Computed values

an N dangling bond (backed by two Si) near the interface of Si3N4 on GaN(1-100) (3.4 Å into the amorphous Si3N4 from interface 2, total charge 0, reaction: N• + H2 → N-H + H) was studied in r2SCAN meta-GGA (remark: one path at one site in one model; not checked against measurements), where its reaction energy from separated reactants to separated products equals -0.11 eV.